DFT results

DFT-r2SCAN gives nickel germanide (space group C2/m) a min. NN distance for Ni of 2.333 angstrom.